Calculated properties

formula	symmetry	case	theory	remark	maximum zone-center phonon frequency (no LO-TO splitting) [cm⁻¹]
α-NSe	-	at 1 GPa	rVV10	without LO-TO splitting	745
CdSiS3	R-3	-	PET-OMat-S+D3(BJ) (machine-learned potential)	without LO-TO splitting	452
delta-AuSn	P63/mmc	+1% [11-20] uniaxial strain	DFT-PBEsol	doubtful: the k-mesh, or the interpolation on it, may be too coarse; without LO-TO splitting	162
ZrNi3B	Pm-3m	-	DFT (r2SCAN)	doubtful; without LO-TO splitting	624
Ti2FeSn3	Cmmm	-	DFT-PBEsol	not the ground state; without LO-TO splitting	296
GeBiTe3	R-3	+3% [1-100] uniaxial strain	r2SCAN+D3(BJ)	without LO-TO splitting	289
B3PAsSb	P3m1	-1.5% (0001) biaxial strain	DFT (r2SCAN)	without LO-TO splitting	795
MnVCo6Ga4	C2/m	-	DFT-PBEsol	without LO-TO splitting	301